DFT results

## GaKSe₂ [#122]
PET-MAD-S 1.6 (machine-learned potential) results
energy of formation: -1.10 eV/atom

## AlGaPSb [Cc]
PET-OMAD-S+D3(BJ) (machine-learned potential) results
energy of formation: -0.22 eV/atom

## Sc₂LaCs₃S₆ [#8]
DFT (LDA) results
energy of formation: -1.89 eV/atom

## GaPdNb [#107]
AM05 results
energy of formation: -0.50 eV/atom

## CdTlIr₄Sr₄Si₂ [#107]
DFT-PBEsol results
energy of formation: -0.44 eV/atom

## SnCd₂SiP₄ [#82]
TM results
remark: doubtful: it includes the strain energy of another functional's geometry
energy of formation: -0.10 eV/atom

## Y₄Si₃Ge [#8]
DFT-r2SCAN results
energy of formation: -0.93 eV/atom

## NiCoGe₄ [#166]
MACE-MPA-0 (machine-learned potential) results
energy of formation: -0.17 eV/atom

## TiGa₂MgO₆ [#146]
DFT-r2SCAN results
energy of formation: -2.62 eV/atom

## LaAgSi2 [Cmcm]
DFT-PBEsol results
energy of formation: -0.62 eV/atom

## Ir₇Ta [#225]
DFT-PBEsol results
energy of formation: -0.30 eV/atom

## VAu5 [P4/mmm]
DFT-PBEsol results
remark: not the ground state; doubtful
energy of formation: -0.01 eV/atom

## MgSiP2 [Cm]
DFT-PBEsol results
energy of formation: -0.35 eV/atom

## ZnSiPAs [#24]
vdW-DF-cx results
remark: doubtful: it includes the strain energy of another functional's geometry
energy of formation: -0.21 eV/atom

## InKSe [#63]
DFT-r2SCAN results
energy of formation: -0.68 eV/atom

## IrCsS₂ [#166]
MACE-MPA-0 (machine-learned potential) results
energy of formation: -0.34 eV/atom